crystal & case & theory & remark & 0 K thermochemical threshold energy [eV] \\
\hline
dissociative electron capture by gaseous Ga(NCO)$_2$ to form the Ga(NCO)⁻ anion and neutral NCO & - & CCSD(T)//ωB97X-D3(BJ) & not checked against measurements & 1.70 \\
gas-phase EI fragmentation CHClBrI + e⁻ → [CHClBr]⁺ + I + 2e⁻ & - & PBE0-D3(BJ)//ωB97X-D3(BJ) & - & 10.05 \\
dissociative electron capture by gaseous TaF$_2$(OH) to give TaF(OH)⁻ and atomic fluorine & - & PBE0-D3(BJ)//ωB97X-D3(BJ) & not checked against measurements; a ground state's spin is unsure & 5.53 \\
gas-phase ion-pair dissociation e⁻ + SiF$_2$Cl → SiF$_2$⁺ + Cl⁻ + e⁻ & - & ωB97M-V//ωB97X-D3(BJ) & not checked against measurements & 9.67 \\
gas-phase dissociative electron attachment e⁻ + Ni(CO)3(thf) → Ni(CO)2(thf)⁻ (as loosely held pieces) + CO & thf: tetrahydrofuran & r²SCAN-D4//ωB97X-D3(BJ) & not checked against measurements; the double hybrid and the other functionals disagree & 1.17 \\
gas-phase ion-pair dissociation e⁻ + GaF(NH$_2$) → Ga(NH$_2$)⁺ + F⁻ + e⁻ & - & PBE0-D3(BJ)//ωB97X-D3(BJ) & not checked against measurements & 8.70 \\
reaction C$_2$H$_5$I(g) + e⁻ → CH$_3$CHI(g) + H⁻(g) & parent molecule: iodoethane & CCSD(T)//ωB97X-D3(BJ) & not checked against measurements & 3.45 \\
the gas-phase dissociative ionization e⁻ + RhCp(SMe2) → Rh(SMe2) + Cp⁺ + 2 e⁻ & - & r²SCAN-D4//ωB97X-D3(BJ) & not checked against measurements; a ground state's spin is unsure & 11.45 \\
the gas-phase dissociative electron attachment e⁻ + MgCp(SH) → Mg(SH)⁻ + Cp & - & B2GP-PLYP-D3(BJ)//ωB97X-D3(BJ) & not checked against measurements & 2.24 \\
reaction YCl$_3$(NH$_3$)(g) + e⁻ → YCl$_2$(NH$_3$)(g) + Cl⁻(g) & - & B2GP-PLYP-D3(BJ)//ωB97X-D3(BJ) & not checked against measurements & 2.20 \\
the gas-phase dissociative electron attachment e⁻ + RhS → Rh + S⁻ & - & PBE0-D3(BJ)//ωB97X-D3(BJ) & not checked against measurements; a ground state's spin is unsure; an atom's spin-orbit lowering may be too small & 1.48 \\
reaction RuH$_4$(g) + e⁻ → RuH$_3$(g) + H⁻(g) & - & r²SCAN-D4//ωB97X-D3(BJ) & not checked against measurements & 2.20 \\
the gas-phase dissociative ionization e⁻ + GeCl3(NC4H8) → GeCl3 + NC4H8⁺ (rearranged) + 2 e⁻ & ligand: pyrrolidino & r²SCAN-D4//ωB97X-D3(BJ) & not checked against measurements & 8.11 \\
dissociative electron ionisation of an isolated SbOCl$_2$ molecule giving neutral SbOCl, Cl⁺ and 2 outgoing electrons & - & PBE0-D3(BJ)//ωB97X-D3(BJ) & not checked against measurements & 14.88 \\
the gas-phase dissociative electron attachment e⁻ + GeCp2 → GeCp⁻ (rearranged) + Cp & - & B2GP-PLYP-D3(BJ)//ωB97X-D3(BJ) & not checked against measurements & 2.28 \\
dissociative electron capture by gaseous SnF$_3$I to give SnF$_3$⁻ and atomic iodine & - & r²SCAN-D4//ωB97X-D3(BJ) & not checked against measurements & -1.56 \\